Al7GaN8 (space group Cm), Al-site Er (Er_Al), an ordered alloy, on the 2a site with 4 N neighbours at a mean 1.90 Å by HSE (remark: this charge state isn't settled) => nearest-neighbor Er-N distance (charge state 0) 2.16 angstrom, displacement of Er from the lattice site in charge state 0 0.05 angstrom
clean (111) surface of Cu2O, Cl atom (bonded to Cu of the surface) of reacted SiCl4 (split into Cl3Si (on Cu and O) and Cl (on Cu)), coverage 0.81 per nm² by r2SCAN on r2SCAN+rVV10 geometries (remark: another termination may be more stable; the surface is metastable, as it has a lower form; includes a rearrangement of the slab; other products may be lower) => Bader atomic charge q(Cl) in the electronic ground state -0.58 e, Bader charge on core-ionised Cl, counting the hole's positive charge 0.04 e, screening electrons gained by the adsorbate with the core hole (Bader count, which overstates charge transfer) 0.33